formula  space group  case  theory  remark  result
InCuCoNb  F-43m, no. 216  (1 1 0)-oriented surface, slab thickness = 4.3 Å  DFT (r2SCAN)  -  calculated band gap Eg 0.00 eV
InNb6S8  P3, no. 143  -  optB88-vdW  doubtful: it includes the strain energy of another functional's geometry  E_f -1.21 eV per atom
Cu2AlBSe4  I-4  Pb substituting for B, 1 in 4  DFT (PBEsol)  -  substitution energy 0.90 eV
W4VTa3  P4/mmm, no. 123  -  DFT (PBEsol)  -  lowest zone-centre optic mode frequency (negative when imaginary) 49.31 1/cm
ordered Na0.625Li0.375  Im-3m, no. 229  Bi_Na defect (next to 8 Na), 1/20 substitution  DFT (r2SCAN)  doubtful  a-axis length 7.852 Å; change in cell volume per atom -3.958 %
chalcopyrite InCuS2  I-42d, no. 122  As_In defect, 1/8 substitution  DFT (r2SCAN)  -  a-axis length 5.530 Å; unit-cell parameter c 11.10 Å; average distance from the impurity site to the 4 nearest atoms 2.510 Å; change in cell volume per atom -0.044 %
La2Pd4GaAl3  C222  neutral H interstitial, 30-atom cell  OFR2  -  electronic DOS in a window of about ±0.4 eV centered on the Fermi energy 0.614 states/eV per atom
BiPd7As2  Fmmm, no. 69  Pd_As^0 defect, 30-atom simulation cell, with respect to the elemental phases  r2SCAN+SOC  doubtful: it includes the strain energy of another functional's geometry  E_form 1.87 eV
Ti8C5  R-3m, no. 166  Ga_Ti defect (3-fold site), 1/16 substitution  hybrid DFT (HSE06)  -  electronic DOS in a window of about ±0.4 eV centered on the Fermi energy 0.317 states/eV per atom
AlTa2O6  P42/mnm, no. 136  (1 0 0)-oriented surface, slab thickness = 9.3 Å  DFT (PBEsol)  -  E_surf 1.07 J/m²
InPt5  C2/m, no. 12  V_Pt^0 defect (site 3 of 3), 36-atom simulation cell  HSE03  -  electronic DOS in a window of about ±0.4 eV centered on the Fermi energy 0.690 states/eV per atom
HfZr2TiN4  P4mm  -  DFT (PBEsol)  without LO-TO splitting  highest-frequency Γ mode without LO–TO splitting 635 1/cm
CrMn2CGe  I4/mcm, no. 140  (1 0 0)-oriented surface, slab thickness = 7.8 Å  DFT (PBEsol)  -  magnetization M 0.99 μ_B/atom
PdRb2F2Cl2  Cmmm, no. 65  -  HISS  -  calculated E_gap (HOMO-LUMO) 4.253 eV
GaAlSi2O6  P31m, no. 157  -  TASK  -  average electron effective mass 1.15 m_e
Nb2Ta5  -  (101) thin film, roughly 10 Å in thickness, a {710} face of the cubic parent, outermost tantalum substituted with tungsten  SOGGA  -  electronic DOS in a window of about ±0.2 eV centered on the Fermi energy 1.053 states/eV per atom